DFT results

Sb3AsS6, point defect V_As^{×} in a sheet, 40-atom supercell, elemental reference states
functional: HSE06
remark: doubtful: it includes the strain energy of another functional's geometry
formation energy: 1.41 eV

Nb8As3P5 (space group Cmm2), point defect V_P^{×} (site 1 of 3), 32-atom supercell, elemental reference states
functional: r²SCAN
formation energy: 4.42 eV

Mg4Au3Ga (space group P4/mmm), point defect V_Ga^{×}, 32-atom supercell, elemental reference states
functional: PET-OMat-S (machine-learned potential)
formation energy: 0.52 eV

Ge3Si7C2 (space group Cm), neutral Si vacancy (site 4 of 7), 36-atom cell, from the pure elements
functional: HSE06
remark: doubtful: it includes the strain energy of another functional's geometry
formation energy: 3.38 eV

HfPtAl (space group P31m), point defect V_Pt^{×} (next to 6 Al and 3 Hf), 27-atom supercell, elemental reference states
functional: HSE06
remark: doubtful: it includes the strain energy of another functional's geometry
formation energy: 4.04 eV

FeNi2 (space group P-62m), point defect H_i^{×}, 27-site supercell, μ_Fe at the Fe-rich limit
functional: AM05
remark: doubtful: it includes the strain energy of another functional's geometry
formation energy: -0.25 eV

TaIrSi (space group Pnma), point defect V_Si^{×}, 24-atom supercell, elemental reference states
functional: r²SCAN
formation energy: 3.52 eV

Ti3Pt2NiSi3 (space group Imm2), point defect Ti_Pt^{×}, 36-atom supercell, elemental reference states
functional: vdW-DF-C09
remark: doubtful: it includes the strain energy of another functional's geometry
formation energy: 4.92 eV

Sr2Zn2Sb2O (space group P63/mmc), neutral O vacancy, 42-atom cell, from the pure elements
functional: GGA-PBEsol
formation energy: 3.70 eV

Bi2Sb4S2Te7 (space group P3m1), point defect Sb_S^{×} (6-fold site), 45-atom supercell, elemental reference states
functional: TM
remark: doubtful: it includes the strain energy of another functional's geometry
formation energy: 1.62 eV

RuNiCu (space group P3m1), neutral Ni vacancy, 27-atom cell, from the pure elements
functional: GGA-PBEsol
formation energy: 1.92 eV

HfAuAl (space group P6_3/mmc), point defect V_Al^{×}, 36-atom supercell, elemental reference states
functional: PET-OMat-S (machine-learned potential)
remark: doubtful: the cell's symmetry or starting geometry may have kept it from a lower structure
formation energy: 1.79 eV

HfTiAl4 (space group F-43m), neutral Ti vacancy, 48-atom cell, from the pure elements
functional: MACE-MPA-0 (machine-learned potential)
formation energy: 2.46 eV

Ru2NiCu (space group P4/mmm), point defect Cu_Ru^{×}, 36-atom supercell, elemental reference states
functional: r2SCAN+SOC
formation energy: -0.45 eV

Sb10Se3 (space group R-3m), neutral Sb vacancy (site 2 of 5), 52-atom cell, Sb-rich
functional: r2SCAN+D3(BJ)-ATM
remark: doubtful: it includes the strain energy of another functional's geometry
formation energy: 1.52 eV

CaLa2Zn (space group P4/mmm), point defect N_i^{×}, 32-atom supercell, elemental reference states
functional: MACE-MPA-0 (machine-learned potential)
formation energy: -2.31 eV